hcp Mg [P63/mmc] was studied in vdW-DF-C09, where its c-axis resistivity–mean free path product equals 8.967 10⁻¹⁶ Ω m².

TiFe [R-3m] was studied in PBEsol, where its c-axis resistivity–mean free path product equals 19.61 10⁻¹⁶ Ω m².

Within PBE, yttrium arsenide [I4/mmm] is found to have a c-axis resistivity–mean free path product of 66.32 10⁻¹⁶ Ω m².

IrPd [P4/mmm] was studied in PBEsol, where its c-axis resistivity–mean free path product equals 4.694 10⁻¹⁶ Ω m² and its mixing energy relative to Pd and Ir in the Fm-3m structure equals 170.9 meV atom⁻¹.